CsAlSe<sub>2</sub> [#15]; r²SCAN+rVV10; nearest neighbours (Al–Se) 2.39 Å; nearest neighbours (Cs–Se) 3.74 Å
Cr(NH3)2HP2O7·3H2O [P-1]; r²SCAN+U+rVV10; nearest neighbours (H–O) 0.98 Å; nearest neighbours (N–H) 1.02 Å; nearest neighbours (P–O) 1.50 Å; nearest neighbours (Cr–O) 1.95 Å